Mg1 O8 Sb2 Ti1 (Cmmm), temperature: 300, grain: 20 | Boltzmann equation in PET-MAD, on a structure that the potential relaxed and DFT didn't | average lattice thermal conductivity at room temperature for a grain size of 20 nm (BTE, machine-learning potential): 7.03 W/m-K
Al3 O6 Y1 (C2/m), temperature: 300, grain: 20 | Boltzmann equation in PET-MAD, on a structure that the potential relaxed and DFT didn't | average lattice thermal conductivity at room temperature for a grain size of 20 nm (BTE, machine-learning potential): 6.45 W/m-K
ZnAl4P4S (R3m), temperature: 300, grain: 20 | Boltzmann equation in PET-MAD, on a structure that the potential relaxed and DFT didn't | average lattice thermal conductivity at room temperature for a grain size of 20 nm (BTE, machine-learning potential): 6.38 W/m-K
Mg3 Ni1 O4 (P4/mmm), temperature: 300, grain: 20 | Boltzmann equation in PET-OMat, on a structure that the potential relaxed and DFT didn't | average lattice thermal conductivity at room temperature for a grain size of 20 nm (BTE, machine-learning potential): 8.81 W/m-K